First-principles data

formula; case; functional; remark; thermodynamically stable charge state [e]
an extra Al atom in hydrogenated amorphous silicon, with 10% H; Fermi level at mid-gap; r2SCAN; "not checked against measurements; a learned potential made the glass; the cell was lower at charge 0, which isn't counted"; 1
interstitial Cs in amorphous Si3N4; EF = Eg/2 above the VBM; r2SCAN+rVV10 on r2SCAN geometries; "not checked against measurements; a learned potential made the glass; the guest binds to a flaw of the glass in some cells"; 1